First-principles data

[transition-state theory on optB88-vdW//r²SCAN+rVV10] a-HfO2 with a surface OH coverage of 6.7 per nm², reaction MoO2Cl2 → MoO2Cl* + Cl* at a full inhibitor layer of butanethiol (bound by BuSH + OH* → C4H9S* + H2O; 3.3 per nm²), less one molecule per cell,, A = 1.19 nm², P = 10 Pa (remark: not checked against measurements; from a constrained structure, not a true saddle; one patch of a glass that a learned potential made; with estimated vibrations): log10 of the surface reaction rate constant relative to the adsorbed state, k in s⁻¹, T = 400 °C = 11.4